Computed values

AuCu I (pressure: 12 GPa) was studied in DFT-PBEsol, where its θD from the mean sound velocity equals 246.5 K.